Calculated properties

binary-encounter-Bethe (BEB) theory on G0W0 levels//ωB97X-D3(BJ) run on gaseous WOI, name: iodooxotungsten (remark: not checked against measurements) finished: total electron-impact ionization cross section Q_ion(10 eV) = 0.218 Å², total electron-impact ionization cross section Q_ion(12 eV) = 1.24 Å², total electron-impact ionization cross section Q_ion(15 eV) = 3.34 Å², total electron-impact ionization cross section Q_ion(20 eV) = 6.30 Å², total electron-impact ionization cross section Q_ion(30 eV) = 9.77 Å², total electron-impact ionization cross section Q_ion(50 eV) = 12.0 Å²
RPBE//rev-vdW-DF2 run on the reaction TiF4* → TiF3* + F* on Si/Ti-terminated Ti5Si3(0001) (remark: the program warned about an electronic state; the saddle has no imaginary mode on a rigid slab; the top lies below the separated reactants or products) finished: forward barrier E_a,fwd, referenced to the adsorbed reactant = -0.01 eV
transition-state theory on RPBE//r2SCAN+rVV10 run on NH2/NH-terminated β-Si3N4(0001) (6.0 and 6.0 nm⁻², respectively), reaction N-SiH(NMe2)2* + NH2 → N-SiH(NMe2)(NMeCH2)* + NH3 (hydrogen abstraction by a radical; following N-H* + SiH(NMe2)3 → N-SiH(NMe2)2* + HNMe2; the grafted Si is bonded to one NH of the surface), 1.50 nm² cell (remark: not checked against measurements; a lower path may exist) finished: lg(r/s⁻¹) per vacant site for reaction from the gas phase at 100 °C and 1 Torr = 4.0, lg(r/s⁻¹) per vacant site for reaction from the gas phase at 200 °C and 1 Torr = 3.9, lg(r/s⁻¹) per vacant site for reaction from the gas phase at 300 °C and 1 Torr = 3.8, lg(r/s⁻¹) per vacant site for reaction from the gas phase at 400 °C and 1 Torr = 3.8
r2SCAN meta-GGA run on non-crystalline In–Ga–Zn oxide with [In]:[Ga]:[Zn] = 3:2:1, O atom (bonded to 2 In and 2 Ga; 3.96 Å from the defect) at an O vacancy holding one H (charge +1; as H on metal; the missing O was bonded to 2 In and 1 Ga; nearest metals In at 1.9 Å, In at 2.1 Å, Ga at 2.7 Å, Ga at 3.1 Å and Ga at 3.4 Å) (remark: such values missed their lab check; a learned potential made the glass) finished: ¹⁷O NMR quadrupolar coupling parameter C_Q = -2.19 MHz, electric-field-gradient (EFG) asymmetry η = 0.66
B3LYP-D4/C-PCM run on H3PO4-induced Mo–N bond rupture in the oxidized molybdenum nitride surface model MoO2(OH)-NHMoO2OH under aqueous conditions, 3 further explicit waters, etchant at 1 mol/L, a path on which the metal first binds the new group (remark: this method missed its lab check; rough, as its top isn't a saddle; the metal has fewer neighbors than in many solids, so may react far more easily than its film; the metal may hold too few waters; ωB97M-V's barriers on metals are below measured ones; forms with a further bridge, which can be much lower, were left out) finished: free-energy increase ΔG at 25 °C between the two states identified by ωB97M-V as setting the barrier = 14.0 kJ mol⁻¹
ωB97M-V/SMD//B3LYP-D4 run on Si-N cleavage reaction in silicon nitride wet etching by aqueous HF2⁻ (model cluster Si(NH2)2(OH)-NHSiH3), 4 further explicit waters, etchant at 1 mol/L, associative path (remark: this method missed its lab check; probably overstates the barrier, as another protonated group would leave first; ωB97M-V's Si-N barriers are far below those from measured etch rates) finished: maximum Gibbs energy rise from the reactants or any minimum to a later transition state at 25 °C = 72.5 kJ mol⁻¹, log10 of the pseudo-first-order Eyring rate constant per bond in s⁻¹ at 25 °C and 1 mol/L etchant = 0.1, Eyring log(k_2/M⁻¹ s⁻¹) per bond at 25 °C and infinite dilution = 6.0
r2SCAN on HSE06 geometries run on monoclinic HfO2 in P21/c, Lu on Hf's site next to W on Hf's site, charge -1, spin 1, about C1 symmetry, nucleus: Hf with 7 O at 2.04 to 2.24 Å, 3.41 Å from the atom with the most spin finished: net unpaired spin inside the atomic Voronoi polyhedron = 0.008 electrons
HSE06 hybrid DFT run on oxygen vacancy near the a-ZrO2/a-SiO2 interface, 5.7 Å into the amorphous ZrO2 from interface 2, at a site bonded to 3 Zr (remark: one site in one model; the glass itself may hold the carrier; this method missed its lab check) finished: E_t − E_v (0/-1), a-ZrO2 = 4.66 eV, E_c − E(0/-1), amorphous ZrO2 = 0.40 eV, E_t − E_v (0/-1), a-SiO2 = 5.22 eV, E_c − E(0/-1), amorphous SiO2 = 2.25 eV, E_t − E_v (-1/-2), a-ZrO2 = 4.78 eV, E_c − E(-1/-2), amorphous ZrO2 = 0.29 eV
RPBE ΔSCF on r2SCAN+rVV10 geometries run on clean (0001) surface of ruthenium, C atom (bonded to 3 H and N, and to Ru of the surface; one of 2 alike) of intact adsorbed Ta(NMe2)5, coverage 0.99 per nm² (remark: not checked against measurements; at best metastable, as a reacted form is lower) finished: C 1s XPS chemical shift vs. C bonded to 3 H and N in gas-phase Ta[N(CH3)2]5 (adsorbate-free surface work function added) = -0.61 eV
HSE06//r2SCAN+rVV10 run on hydroxylated α-Al2O3(1-102), with 4.1 terminal OH and 4.1 bridging OH per nm², after adsorbing 6.6 HCl per nm², removal of one surface atom as AlCl3(g), 1.22 nm² cell (remark: not checked against measurements; a rebuilt layer, which a real surface needn't reach; an upper bound; the starting surface has a lower form) finished: energy cost of removal at the easiest site found, with any ligands abstracted from the surface = 1.29 eV
r2SCAN-D4//ωB97X-D3(BJ) run on the gas-phase protolysis MoHCp2(OH) + H2O → MoCp2(OH)2 + H2 (remark: the same calculation in ωB97M-V missed its lab check on transition metals' reaction enthalpies) finished: heat of reaction ΔH at 298 K = 3.7 kJ mol⁻¹
r2SCAN+rVV10 run on Ge(100)(2×1) with 0.5 ML OH and 0.5 ML H paired on each dimer, with OH confined to one side of the row, F atom (in F2N; bonded to N; one of 2 alike) of reacted NF3 (split into F2N (on Ge) and F (on Ge)), coverage 0.78 per nm² (remark: other products may be lower) finished: fluorine–nitrogen bond length = 1.42 Å, height h above the top non-H atom of the adsorbate-free slab = 0.1 Å